DFT results

Compound; Symmetry; Case; Method; Remark; ⁹¹Zr quadrupole coupling constant C_Q [MHz]
monoclinic ZrO₂; P2₁/c; pair made of O-site N and an O monovacancy, charge 0, spin 1/2, on the O site with 4 Zr at a mean 2.21 Å and the O site with 3 Zr at a mean 2.09 Å, about C1 symmetry, nucleus: Zr with 5 O at 2.06 to 2.29 Å and 1 N at 2.09 Å, 3.48 Å from the atom with the most spin; r2SCAN on HSE06 geometries; "not checked against measurements; the sign means little, as η is near 1"; 43.2
HfZrO4; Pc; Ti on Hf's site, polar orthorhombic phase, Hf and Zr in alternate (001) planes, charge -1, spin 1/2, about C1 symmetry, nucleus: Zr with 7 O at 2.05 to 2.25 Å, 3.42 Å from the atom with the most spin; PBEsol on HSE06 geometries; not checked against measurements; -16.4
alpha-Al₂O₃; R3̄c; Al-site Zr, charge -1, spin 1, about C3 symmetry, nucleus: Zr with 6 O at 2.12 to 2.23 Å, part of the defect and with the most spin; DD-PBE0 on HSE06 geometries; not checked against measurements; -64.0